Simulation summary

[r2SCAN] wurtzite Al0.75Sc0.25N alloyed with Lu at 8.33% of the cation sites, zero external stress, random alloy modelled by one Al32Sc12Lu4N48 SQS (remark: not checked against measurements): a lattice parameter = 3.277 Å, c-axis lattice constant = 5.036 Å
[HISS + transition-state theory with a kT/h prefactor] two-Si-backed N dangling-bond trap near the Si3N4-on-Si(001) interface, 0.1 Å into the Si from interface 2, total charge +1, reaction: N-H → bare N + H in a nearby bond (remark: one path at one site in one model; the products have a lower arrangement; not checked against measurements): log10 kr (s⁻¹, ZPE-corrected, T = 125 °C) = 8.0, log10 kr (s⁻¹, ZPE-corrected, T = 400 °C) = 10.2
[ωB97M-V/SMD//B3LYP-D4 with 12 explicit outer waters] aqueous [Hf(C4H3O6)(OH)2(H2O)]⁻ ion, octahedral, singlet, ligand bound by 1 alcohol O and 2 carboxyl O, protonated at alcohol O; ligand, in any protonation state: L-tartrate: total IAO charge of the explicit outer hydration shell = -0.19 e
[LAK on r2SCAN geometries] melt-quenched amorphous InGaZnO4 (quench rate 3 K/ps), Ga atom (bonded to 4 O; 3.33 Å from the defect) at interstitial H (charge -1; as H on metal; nearest metals Zn at 1.7 Å, In at 1.8 Å, In at 2.8 Å, Ga at 3.3 Å and Zn at 3.5 Å) (remark: such values missed their lab check; a learned potential made the glass; usually not the lowest form at this charge): NQCC C_Q for Ga-71 = 17.0 MHz